Calculated properties

According to HSE06, Cr4IrRh3 intermetallic (I4/mmm, No. 139) (remark: doubtful: the cell and its end members may not have kept one structure) has an energy of mixing from CrRh and CrIr in the P4/mmm structure of -6.894 meV/atom.
According to r2SCAN+D3(BJ), YBi3O2S4 (Cm, No. 8) has a mean electronic relative permittivity of 9.806 and a long-wavelength refractive index (mean over directions) of 3.131.
At the r2SCAN level, NbCu2 (I4/mmm) shows a density of 8.897 g/cm³, a mean distance to the nearest neighbour of 2.567 Å, a lattice constant a of 2.719 Å, a lattice constant c of 11.11 Å and a mean distance from the Nb site to its 12 nearest neighbours of 2.749 Å.
According to r2SCAN, magnesium lutetium iridium oxide (MgLu2IrO6) (R-3, No. 148) has a calculated band gap of 0.0 eV.
At the HSE06 level, Ba2Sb2O5 (P21/c, No. 14) shows an energy of formation of -2.0 eV per atom.
According to HSE06, zirconium gold aluminum nitride (Zr4AuAlN2) (P-6m2, No. 187) (remark: without LO-TO splitting) has a top optical phonon of 515 cm⁻¹.
At the PBEsol level, Li2MgZrSe4 (P2/m) shows a volume of 20 Å³ per atom.
According to r2SCAN, VPd intermetallic (Pmma, No. 51) has a volume of 14 Å³ per atom.
At the r2SCAN level, cesium sodium osmium oxide (CsNaOsO4) (I-4, No. 82) shows a lattice constant a of 6.378 Å, a lattice constant c of 8.043 Å, a density of 4.163 g/cm³, a mean distance to the nearest neighbour of 2.055 Å, a shortest distance from Na to its first shell of neighbours of 2.323 Å and a longest distance from Na to its first shell of neighbours of 2.323 Å.
At the r2SCAN level, Cu (Fm-3m) (+1% uniaxial strain along [001]) shows a resistivity at 300 K of 2 μΩ cm. When unstrained Cu (Fm-3m) is measured, the resistivity is 1.68 μΩ cm (bulk).
At the rMGGAC level, GaBNAs (P-6m2, No. 187) ((0001)-plane biaxial strain: -0.5%) shows a calculated smallest direct gap of 0.694 eV.
According to PBEsol, In2Al2N3Sb (Cm, No. 8) has a density of states within about 0.2 eV of the Fermi level of 0.185 states/eV per atom.
At the rVV10 level, MnGe2I6 (C2/m, No. 12) (at the lattice parameters of MgGe2I6) shows a net moment of 0.6 μB per atom.
At the PBEsol level, yttrium titanium boride (YTiB4) (P6/mmm, No. 191) (at the lattice parameters of YZrB4) shows a resistivity times mean free path, ρλ (along c) of 15.37 10⁻¹⁶ Ω m².
At the r2SCAN level, magnesium lutetium arsenide (Mg2LuAs2) (P-3m1, No. 164) shows an elastic constant C33 of 121.1 GPa, an elastic constant C44 of 56.28 GPa, a Poisson's ratio (Hill average) of 0.268, a longitudinal speed of sound in a polycrystal of 4.671 km/s, a transverse speed of sound in a polycrystal of 2.631 km/s and an elastic Debye temperature of 313.5 K.
At the r2SCAN+SOC level, CuHgAl4 intermetallic (P4/mmm, No. 123) (remark: doubtful: the cell and its end members may not have kept one structure) shows an energy of mixing from HgAl2 and CuAl2 in the Fm-3m structure of -13.20 meV/atom.
According to r2SCAN, Au (Fm-3m) (+3% uniaxial strain along [110], other dimensions held) has a mean distance to the nearest neighbour of 2.916 Å, a shortest distance from Au to its first shell of neighbours of 2.916 Å and a longest distance from Au to its first shell of neighbours of 3.004 Å.
According to GW (G0W0 from HSE06), SnFCl (P4/nmm, No. 129) has a calculated band gap of 4.1 eV.
At the PBEsol level, ordered Sc0.75Al0.25N (Pm-3m, No. 221) (at 4 GPa) shows a lowest optical phonon at the zone centre (negative if imaginary) of 82.21 cm⁻¹.
At the optPBE-vdW level, Nb2AuC (R3m) shows an energy of formation of -0.5 eV per atom.
According to r2SCAN, indium gallium aluminum arsenide (InGa3AlAs5) (R3m, No. 160) has a lowest optical phonon at the zone centre (negative if imaginary) of 39.56 cm⁻¹.
According to PBEsol, calcium gallium aluminum sulfide (CaGaAlS4) (P4/nbm, No. 125) has a mean electron mass of 0.36 electron masses.
According to PBEsol, MgLa2 (Cmcm) has a lattice constant a of 3.792 Å, a lattice constant b of 17.50 Å, a lattice constant c of 5.708 Å, a density of 5.296 g/cm³ and a mean distance to the nearest neighbour of 3.374 Å.
According to PBEsol, ordered Mg0.5Cd0.5O (Pmmn, No. 59) has a bulk modulus of 149 GPa.